{"compound": "W₃Au", "space_group": "#223", "method": "r²SCAN", "electronic density of states near the Fermi level (within about 0.4 eV) [states/eV per atom]": 0.662}
{"compound": "InCr₄CoSe₈", "space_group": "#216", "system": "neutral point defect Co_{Se} (next to 1 Co and 3 Cr), periodic cell with 28 atoms", "method": "GGA-PBEsol", "remark": "doubtful", "electronic density of states near the Fermi level (within about 0.4 eV) [states/eV per atom]": 0.482, "spin polarisation in the vicinity of the Fermi level [%]": 76.43, "net magnetic moment of the simulation cell (spin only) [μB]": 18.61, "maximum site-projected spin moment [μB]": 2.948}
{"compound": "ZrVO₄", "space_group": "#13", "system": "neutral point defect Cuᵢ, periodic cell with 24 atoms", "method": "GGA-PBEsol", "electronic density of states near the Fermi level (within about 0.4 eV) [states/eV per atom]": 0.361, "spin polarisation in the vicinity of the Fermi level [%]": 97.28, "net magnetic moment of the simulation cell (spin only) [μB]": 5, "maximum site-projected spin moment [μB]": 1.111}
{"compound": "Ti2NbRu6Al3", "space_group": "C2/m", "system": "neutral Al vacancy (site 2 of 2), 24-atom cell", "method": "r²SCAN", "electronic density of states near the Fermi level (within about 0.4 eV) [states/eV per atom]": 0.754}
{"compound": "Fe2Pt", "space_group": "Pnma", "method": "r2SCAN+rVV10", "electronic density of states near the Fermi level (within about 0.4 eV) [states/eV per atom]": 0.637, "spin polarisation in the vicinity of the Fermi level [%]": -59.92, "maximum site-projected spin moment [μB]": 3.130}
{"compound": "Ti₂WTa₂C₅", "space_group": "#160", "system": "neutral point defect Cᵢ, periodic cell with 40 atoms", "method": "optB88-vdW", "electronic density of states near the Fermi level (within about 0.4 eV) [states/eV per atom]": 0.266}
{"compound": "BaPt₂Zn₄", "space_group": "#136", "system": "point defect Au_{Pt}, 1 in every 8 substituted", "method": "r²SCAN", "electronic density of states near the Fermi level (within about 0.4 eV) [states/eV per atom]": 0.292}
{"compound": "La₂Cu₂GeSn", "space_group": "#187", "system": "neutral point defect Ge_{Sn}, periodic cell with 24 atoms", "method": "HSE", "electronic density of states near the Fermi level (within about 0.4 eV) [states/eV per atom]": 0.260}
{"compound": "TaNb₁₄Rh", "space_group": "#123", "system": "neutral point defect v_{Nb} (site 3 of 5), periodic cell with 32 atoms", "method": "SOGGA", "electronic density of states near the Fermi level (within about 0.4 eV) [states/eV per atom]": 1.098}
{"compound": "TiPt₄Ni₃Si₈", "space_group": "#6", "system": "point defect Au_{Pt} (site 2 of 4), 1 in every 8 substituted", "method": "r²SCAN", "electronic density of states near the Fermi level (within about 0.4 eV) [states/eV per atom]": 0.392}
{"compound": "B2 PdCu", "system": "point defect Re_{Cu}, 1 in every 16 substituted", "method": "r2SCAN+SOC", "electronic density of states near the Fermi level (within about 0.4 eV) [states/eV per atom]": 0.515}
{"compound": "MgTi₂Pd₄Zn", "space_group": "#166", "system": "neutral point defect v_{Mg}, periodic cell with 32 atoms", "method": "N12", "electronic density of states near the Fermi level (within about 0.4 eV) [states/eV per atom]": 0.937}
{"compound": "Ca₂Pd₃AuGa₄", "space_group": "#21", "system": "point defect Al_{Ga} (site 2 of 3), 1 in every 12 substituted", "method": "HSE", "remark": "doubtful: the cells may differ in a second way, such as a distortion that only some of them made, so their differences needn't come from the stated change", "electronic density of states near the Fermi level (within about 0.4 eV) [states/eV per atom]": 0.385}
{"compound": "ZrAlMoN₃", "space_group": "#107", "system": "point defect S_{N} (next to 4 Al, 1 Mo and 1 Zr), dopant: S, 16.7%", "method": "rev-vdW-DF2", "electronic density of states near the Fermi level (within about 0.4 eV) [states/eV per atom]": 0.372}
{"compound": "Pt2CuIn4", "space_group": "R-3m", "system": "Ag substituting for Pt, 1 in 8", "method": "r2SCAN+SOC", "electronic density of states near the Fermi level (within about 0.4 eV) [states/eV per atom]": 0.416}
{"compound": "Ba₂Pd₄SnSb₃", "space_group": "#115", "system": "neutral point defect v_{Sb} (5-fold site), periodic cell with 30 atoms", "method": "r2SCAN+SOC", "electronic density of states near the Fermi level (within about 0.4 eV) [states/eV per atom]": 0.451}
{"compound": "CaPt₄Au₈", "space_group": "#12", "system": "neutral point defect v_{Au} (next to 5 Au, 1 Ca and 4 Pt), periodic cell with 26 atoms", "method": "GGA-PBEsol", "electronic density of states near the Fermi level (within about 0.4 eV) [states/eV per atom]": 0.479}
{"compound": "Y₃RhPd₂InSn₂", "space_group": "#8", "system": "neutral point defect v_{Pd}, periodic cell with 27 atoms", "method": "r²SCAN", "electronic density of states near the Fermi level (within about 0.4 eV) [states/eV per atom]": 0.505}
{"compound": "ScAuCuGa", "space_group": "#216", "system": "point defect Ag_{Cu}, 1 in every 8 substituted", "method": "HSE", "electronic density of states near the Fermi level (within about 0.4 eV) [states/eV per atom]": 0.265}
{"compound": "NiAu₄Ag", "space_group": "#123", "system": "neutral point defect v_{Au} (next to 4 Ag and 8 Au), periodic cell with 24 atoms", "method": "GGA-PBEsol", "electronic density of states near the Fermi level (within about 0.4 eV) [states/eV per atom]": 0.758}
{"compound": "L12 Pt₃In", "space_group": "#221", "system": "point defect Ir_{Pt}, 1 in every 24 substituted", "method": "r²SCAN", "electronic density of states near the Fermi level (within about 0.4 eV) [states/eV per atom]": 0.679}
{"compound": "ScTaGa", "space_group": "P4/nmm", "system": "Sn substituting for Ga, 1 in 8", "method": "HSEsol", "electronic density of states near the Fermi level (within about 0.4 eV) [states/eV per atom]": 0.392}
{"compound": "CoB", "space_group": "Cmcm", "method": "r²SCAN", "electronic density of states near the Fermi level (within about 0.4 eV) [states/eV per atom]": 0.400}
{"compound": "YbOs₂", "space_group": "#194", "system": "point defect Y_{Yb}, 1 in every 12 substituted", "method": "GGA-PBEsol", "electronic density of states near the Fermi level (within about 0.4 eV) [states/eV per atom]": 2.786}